Calculated properties

Q: What does r2SCAN on r2SCAN+rVV10 geometries give for the reaction La-O + H2O → La-OH + H-O of one molecule with one La-O bond in a-La2O3 (for the bond with the lowest-lying transition state identified) (remark: barely checked against measurements; a learned potential made the glass; probably about 0.2 eV too low, to judge by coupled cluster on molecules; the search is unsure in glasses with a metal; the molecule may have easier ways to react; the attacked bond doesn't fully break)?
A: The E_act with respect to the molecule's most favorable state next to the bond is 0.04 eV.

Q: What does RPBE//r2SCAN+rVV10 give for the etch step (*O)3Si(OH) + H2O(g) + H2O(g) → (*O)2Si(OH)2 + *OH + H2O(g) (H2O breaking the Si-O back bond, with a second H2O as the proton's relay) on (101) face of α-cristobalite SiO2 carrying 4.9 NH2 per nm² (1.63 nm² slab model) (remark: r2SCAN+rVV10 missed its lab check on barriers; a lower path may exist; the surface is metastable, as it has a lower form)?
A: The intrinsic activation barrier (referenced to the adsorbed reactants) is 2.12 eV, the TS energy relative to isolated reactants is 1.66 eV and the reverse barrier from the adsorbed products is 0.46 eV.

Task: estimate the r2SCAN+rVV10 result for the ligand transfer F* + SiCl2(CH3)2 → Cl* + SiFCl(CH3)2, which hands Cl to a top In atom (originally bonded to 3 O and 3 F) on fluorinated (111) surface of cubic bixbyite In2O3, 3.4 F atoms/nm² (A = 1.78 nm² per surface cell) (remark: this method missed its lab check on barriers; the reagent may bind far more strongly at the surface's O).
Answer: ΔE‡ relative to the adsorbed state 0.78 eV

Q: What does rev-vdW-DF2//r2SCAN+rVV10 give for the etch step (*Ge)(*GeF)2GeF + MeOH(g) → (*Ge)(*GeF)2Ge(OCH3) + HF(g) (MeOH replacing F) on Ge(110):F with one F per top Ge (A = 1.36 nm² per surface cell) (remark: r2SCAN+rVV10 missed its lab check on barriers)?
A: The ΔE‡ relative to the adsorbed state is 0.46 eV, the transition state energy with respect to the separated reactants is -0.21 eV, the reverse barrier from an intermediate is 0.25 eV and the effective activation energy Ea,eff (largest uphill climb from any state to a later one, desorption included) is 0.60 eV.

Task: estimate the rev-vdW-DF2//r2SCAN+rVV10 result for the reaction InMe3 → InMe2* + Me* (dissociative adsorption) on Ta(110) clean surface (lateral cell area of 1.23 nm²) (remark: r2SCAN+rVV10 missed its lab check on barriers).
Answer: transition-state energy relative to the adsorbed state 0.01 eV, ETS relative to separated reactants -2.03 eV and Ea,rev 0.97 eV

Task: estimate the HSE06-D3(BJ)//r2SCAN+rVV10 result for the reaction O-TiCl3* + H2O → O-TiCl2(OH)* + HCl (co-reactant's ligand exchange; following O-H* + TiCl4 → O-TiCl3* + HCl; the grafted Ti is bonded to one O and one OH of the surface) on OH-functionalized amorphous HfO2 (6.7 groups/nm²) (lateral cell size 1.19 nm²) (remark: r2SCAN+rVV10 missed its lab check on barriers; one patch of a glass that a learned potential made).
Answer: transition-state energy above the adsorbed reactants 0.47 eV, TS energy relative to isolated reactants -0.12 eV, reverse barrier from the adsorbed products 0.39 eV and maximum rise in energy from any state to a later one on the full reaction and desorption profile 0.66 eV

Task: estimate the rev-vdW-DF2//r2SCAN+rVV10 result for the reaction GeH4(g) + H* → GeH3* + H2(g) (exchange with a surface group; the molecule's H atom bonds to the surface group's H atom, and the rest of the molecule stays on the surface) at a surface N atom on H-covered InN(000-1) (H on three top atoms in four, 1.30 nm² cell) (remark: not checked against measurements; the saddle covers only part of the step).
Answer: transition-state energy relative to the adsorbed state 0.99 eV, ETS relative to separated reactants 0.73 eV, reverse barrier from the adsorbed products 0.67 eV and maximum uphill energy along the full pathway through desorption, from any state to any later one 0.99 eV

Task: estimate the rev-vdW-DF2//r2SCAN+rVV10 result for the ligand transfer F* + BF2Cl → Cl* + BF3, which hands Cl to a top Li atom (originally bonded to 5 F) on LiF(100) (A = 1.18 nm² per surface cell) (remark: r2SCAN+rVV10 missed its lab check on barriers; a lower path may exist; the saddle may be that of another motion).
Answer: ΔE‡ relative to the adsorbed state 1.69 eV, transition state energy with respect to the separated reactants 0.94 eV and reverse barrier from the adsorbed products 0.43 eV

Task: estimate the r2SCAN+rVV10 result for the etch step *GaF2 + HF(g) → *GaF2-F + H (on 1 As), where F is shared with Ga (HF splitting its H-F bond; once the site has reacted with 2 HF) on bare GaAs(110) (1.35 nm² cell) (remark: not checked against measurements; a barrierless path may exist; the molecule first splits at other atoms).
Answer: reaction barrier with an intermediate as the reference 0.48 eV, TS energy relative to isolated reactants -0.50 eV and reverse barrier from an intermediate 0.53 eV

Q: What does RPBE//r2SCAN+rVV10 give for the reaction O-Ti(OiPr)3* + H2O → O-Ti(OH)(OiPr)2* + iPrOH (co-reactant's ligand exchange; following O-H* + Ti(OiPr)4 → O-Ti(OiPr)3* + iPrOH; the grafted Ti is bonded to two O and one OH of the surface) on amorphous Ta2O5 with an areal OH density of 4.7 groups/nm² (lateral cell area of 1.27 nm²) (remark: r2SCAN+rVV10 missed its lab check on barriers; one patch of a glass that a learned potential made; the barrier may be largely the molecule's release from another site)?
A: The transition-state energy relative to the adsorbed state is 0.40 eV, the ETS relative to separated reactants is 0.21 eV and the reverse barrier from the adsorbed products is 0.05 eV.

Task: estimate the HSE06-D3(BJ)//r2SCAN+rVV10 result for the reaction O-H* + Ti(NMe2)4 → O-Ti(NMe2)3* + HNMe2 (first ligand exchange) on hydroxylated MgO(111), with 13.1 bridging OH per nm² (lateral cell size 0.91 nm²) (remark: r2SCAN+rVV10 missed its lab check on barriers; a higher saddle may lie on the way; crowded by its periodic images).
Answer: transition-state energy above the adsorbed reactants 0.89 eV, TS energy relative to isolated reactants -0.21 eV, reverse barrier from the adsorbed products 1.21 eV and maximum rise in energy from any state to a later one on the full reaction and desorption profile 0.89 eV

Task: estimate the HSE06-D3(BJ)//r2SCAN+rVV10 result for the reaction SiF4(g) → SiF3* + F* (dissociative adsorption) at the two atoms of one dimer (bare Si and bare Si) on otherwise H-covered 2×1 surface of 3C-SiC(001) (lateral cell area of 1.52 nm²) (remark: r2SCAN+rVV10 missed its lab check on barriers).
Answer: transition-state energy relative to the adsorbed state 0.10 eV, ETS relative to separated reactants -0.28 eV, Ea,rev 2.74 eV and ΔE‡_overall, largest rise from any state to a subsequent one 0.10 eV

Task: estimate the RPBE//r2SCAN+rVV10 result for the etch step (*N)2(*NH)SiF + HF(g) + H2O(g) → (*N)2SiF2···*NH2 + H2O(g) (HF adding across the Si-N back bond (to *NH), with H2O as the proton's relay) on β-Si3N4(0001) passivated by 6.0 NH2 and 6.0 NH per nm² (A = 1.50 nm² per surface cell) (remark: r2SCAN+rVV10 missed its lab check on barriers; a lower path may exist).
Answer: ΔE‡ relative to the adsorbed state 1.49 eV, transition state energy with respect to the separated reactants 0.89 eV, reverse barrier from an intermediate 0.94 eV and effective activation energy Ea,eff (largest uphill climb from any state to a later one, desorption included) 1.49 eV

Q: What does HSE06-D3(BJ)//r2SCAN+rVV10 give for the reaction Br* + H* → HBr(g) (recombinative desorption) at two top atoms that face each other across a trough (Si-Br and Si-H) on otherwise H-terminated Si(110) (lateral cell area of 1.25 nm²) (remark: r2SCAN+rVV10 missed its lab check on barriers; no saddle was found)?
A: The forward reaction barrier, Ea,fwd is 3.24 eV.

Task: estimate the HSE06-D3(BJ)//r2SCAN+rVV10 result for the etch step HF(g) → F (on 1 Zr) + H (on 1 O) (HF splitting its H-F bond, starting over Zr and O) on monoclinic-phase ZrO2(-111) after hydroxylation, with 2.3 nm⁻² terminal OH, 2.3 nm⁻² bridging OH and 2.3 nm⁻² H2O (1.33 nm² slab model) (remark: not checked against measurements).
Answer: intrinsic activation barrier (referenced to the adsorbed reactants) 0.05 eV, TS energy relative to isolated reactants -0.72 eV and Ea,rev 0.86 eV

Q: What does HSE06-D3(BJ)//r2SCAN+rVV10 give for the etch step (*Ge)2(*SiH)Ge(OH) + H2O(g) + H2O(g) → (*Ge)(*SiH)Ge(OH)2 + *GeH + H2O(g) (H2O breaking the Ge-Ge back bond, with a second H2O as the proton's relay) on Si0.5Ge0.5(100)-(2×1), with one H on each dimer atom (1.22 nm² cell) (remark: r2SCAN+rVV10 missed its lab check on barriers; one random arrangement of the alloy)?
A: The intrinsic activation barrier (referenced to the adsorbed reactants) is 2.04 eV, the TS energy relative to isolated reactants is 1.13 eV and the reverse barrier from the adsorbed products is 1.08 eV.

Q: What does RPBE//r2SCAN+rVV10 give for the ligand transfer F* + B(CH3)3 → CH3* + BF(CH3)2, which hands CH3 to the added Zr atom (originally bonded to 6 F) on β-ZrF4(100) decorated with a single ZrF4 unit (A = 1.54 nm² per surface cell) (remark: r2SCAN+rVV10 missed its lab check on barriers; a lower path may exist)?
A: The ΔE‡ relative to the adsorbed state is 0.76 eV, the transition state energy with respect to the separated reactants is 1.07 eV, the reverse barrier from the adsorbed products is 0.14 eV and the effective activation energy Ea,eff (largest uphill climb from any state to a later one, desorption included) is 1.07 eV.

Task: estimate the rev-vdW-DF2 on r2SCAN+rVV10 geometries result for the reaction Si-CH3 + HBr → Si-Br + CH4 of one molecule with one Si-CH3 bond in organosilicate glass (SiCOH) with one methyl group to three Si (modelled as Si30C10O55H30) (at the bond with the lowest transition state found) (remark: barely checked against measurements; the glass is a bond-switching model; probably about 0.2 eV too low, to judge by coupled cluster on molecules).
Answer: E_act with respect to the molecule's most favorable state next to the bond 1.67 eV

Q: What does rev-vdW-DF2//r2SCAN+rVV10 give for the reaction WF5* → WF4* + F* (further dissociation; following WF6 → WF5* + F*; the grafted W is bonded to three O of the surface) on clean (0001) facet of α-phase Al2O3 (lateral cell area of 1.37 nm²) (remark: not checked against measurements; a lower path may exist; the starting surface has a lower form)?
A: The forward reaction barrier, Ea,fwd is 0.05 eV, the Ea,rev is 0.50 eV and the ΔE‡_overall, largest rise from any state to a subsequent one is 0.05 eV.

Task: estimate the rev-vdW-DF2//r2SCAN+rVV10 result for the reaction SiH2Cl2 → SiH2Cl* + Cl* (dissociative adsorption) on Cu(110) clean surface (lateral cell area of 1.08 nm²) (remark: r2SCAN+rVV10 missed its lab check on barriers; a lower path may exist).
Answer: transition-state energy relative to the adsorbed state 0.03 eV, ETS relative to separated reactants -0.73 eV and ΔE‡_overall, largest rise from any state to a subsequent one 0.03 eV

Task: estimate the rev-vdW-DF2 on r2SCAN+rVV10 geometries result for the reaction W-O + H2 → W-H + H-O of one molecule with one W-O bond in a-WO3 (for the bond with the lowest-lying transition state identified) (remark: barely checked against measurements; a learned potential made the glass; its cells are open ones, with large voids; probably about 0.2 eV too low, to judge by coupled cluster on molecules; the search is unsure in glasses with a metal; reducing the cations instead may be far more favourable; the attacked bond doesn't fully break).
Answer: E_act with respect to the molecule's most favorable state next to the bond 1.41 eV

Q: What does r2SCAN+rVV10 give for the ligand transfer F* + Al(NMe2)3 → NMe2* + AlF(NMe2)2, which hands NMe2 to the added Al atom (originally bonded to 5 F) on α-AlF3(01-12) with an added AlF3 monomer (A = 1.92 nm² per surface cell) (remark: this method missed its lab check on barriers; a lower path may exist; no saddle was found; the barrier may be largely the molecule's release from another site; the product has a lower form)?
A: The ΔE‡ relative to the adsorbed state is 3.01 eV.

Task: estimate the HSE06-D3(BJ)//r2SCAN+rVV10 result for the reaction O-Y(MeCp)2* + H2O → O-Y(MeCp)(OH)* + MeCpH (co-reactant's ligand exchange; following O-H* + Y(MeCp)3 → O-Y(MeCp)2* + MeCpH; the grafted Y is bonded to one O and one OH of the surface) on hydroxylated cubic bixbyite Y2O3(111) with 3.1 bridging OH groups per nm² (lateral cell area of 1.94 nm²) (remark: r2SCAN+rVV10 missed its lab check on barriers; the barrier may be largely the molecule's release from another site).
Answer: transition-state energy relative to the adsorbed state 1.10 eV, ETS relative to separated reactants 0.08 eV and reverse barrier from the adsorbed products 0.29 eV

Task: estimate the r2SCAN+rVV10 result for the ligand transfer Cl* + HI → I* + HCl, which hands I to a top Cu atom (originally bonded to 3 Cl) on CuCl(110) (A = 1.60 nm² per surface cell) (remark: this method missed its lab check on barriers; a lower path may exist; the whole slab distorted, so it may not be the real surface).
Answer: ΔE‡ relative to the adsorbed state 0.24 eV, transition state energy with respect to the separated reactants -0.23 eV and reverse barrier from the adsorbed products 0.06 eV

Q: What does PBE0-D3(BJ) on r2SCAN+rVV10 geometries give for the reaction Ge-Se + NH3 → Ge-NH2 + H-Se of one molecule with one Ge-Se bond in amorphous GeSe (mean over 3 typical bonds) (remark: barely checked against measurements; a learned potential made the glass; probably about 0.2 eV too low, to judge by coupled cluster on molecules; many such bonds gave no path; at some sites the attacked bond doesn't fully break; a higher saddle may lie on the way; at some sites a higher saddle may lie on the way; at some sites it includes the molecule's move from another atom, where it may react more easily)?
A: The E_act with respect to the molecule's most favorable state next to the bond is 1.67 eV.

Task: estimate the r2SCAN+rVV10 result for the reaction H* + H* → H2(g) (recombinative desorption) at two neighbouring top atoms (Ga-H and Ga-H) on H-covered GaN(0001), with one Sc atom in the nearest like top site that isn't bonded to the site (three-quarters of the surface atoms H-terminated, A = 1.05 nm² per cell) (remark: this method missed its lab check on barriers; the saddle may be that of another motion).
Answer: reaction barrier starting from an intermediate, E_act 3.24 eV and reverse barrier from an intermediate 0.12 eV

Task: estimate the HSE06-D3(BJ)//r2SCAN+rVV10 result for the ligand transfer O* + WOF4 → O-WOF3* + F*, which hands F to a top Mo atom (originally bonded to 6 O) on clean (010) facet of α-MoO3 (A = 1.29 nm² per surface cell) (remark: not checked against measurements; a higher saddle may lie on the way; a lower path may exist; the slab may be too thin).
Answer: ΔE‡ relative to the adsorbed state 1.25 eV, transition state energy with respect to the separated reactants 0.62 eV, reverse reaction barrier 0.18 eV and max_(i<j) (Ej − Ei) along the reaction path 1.25 eV

Q: What does RPBE//r2SCAN+rVV10 give for the etch step *Co + *F → CoF(g) (the Co is an adatom, and takes F from the terrace) on Co(0001) with 1.2 F per nm² on its terrace (0.84 nm² cell) (remark: not checked against measurements)?
A: The ΔE‡ is 0.29 eV and the reverse barrier from the adsorbed products is 0.44 eV.

Q: What does HSE06-D3(BJ)//r2SCAN+rVV10 give for the reaction NH3 → NH2* + H* (dissociative adsorption) on bare β-Ga2O3(010) surface (lateral cell area of 1.37 nm²) (remark: r2SCAN+rVV10 missed its lab check on barriers)?
A: The transition-state energy relative to the adsorbed state is 0.71 eV, the ETS relative to separated reactants is -1.25 eV and the Ea,rev is 1.29 eV.

Q: What does rev-vdW-DF2//r2SCAN+rVV10 give for the reaction Al(CH3)3(g) → Al(CH3)2* + CH3* (dissociative adsorption; Al(CH3)2 goes to the As atom and CH3 to the In atom) at a threefold atom at the trench's edge and the dimer atom that it bears (bare In and bare As) on clean InAs(001)-β2(2×4) (2.96 nm² cell) (remark: r2SCAN+rVV10 missed its lab check on barriers)?
A: The transition-state energy relative to the adsorbed state is 0.11 eV, the ETS relative to separated reactants is -0.60 eV and the Ea,rev is 0.05 eV.

Q: What does HSE06-D3(BJ)//r2SCAN+rVV10 give for the ligand transfer F* + Hacac → acac* + HF, which hands acac to a top Sr atom (originally bonded to 7 F) on SrF2(111) (1.29 nm² cell) (remark: r2SCAN+rVV10 missed its lab check on barriers; a lower path may exist; the saddle may be that of another motion)?
A: The ΔE‡ relative to the adsorbed state is 0.95 eV, the transition state energy with respect to the separated reactants is 0.02 eV, the reverse barrier from the adsorbed products is 0.13 eV and the effective activation energy Ea,eff (largest uphill climb from any state to a later one, desorption included) is 1.25 eV.

Task: estimate the ωB97M-V//r2SCAN+rVV10 result for the ligand transfer F* + GeCl4 → Cl* + GeFCl3, which hands Cl to a top Al atom (originally bonded to 4 F and 2 O) on amorphous AlOF (A = 1.39 nm² per surface cell) (remark: r2SCAN+rVV10 missed its lab check on barriers; one site of one small amorphous model; the starting site has a lower form).
Answer: ΔE‡ relative to the adsorbed state 0.92 eV, transition state energy with respect to the separated reactants 0.36 eV, reverse barrier from the adsorbed products 0.97 eV and effective activation energy Ea,eff (largest uphill climb from any state to a later one, desorption included) 0.99 eV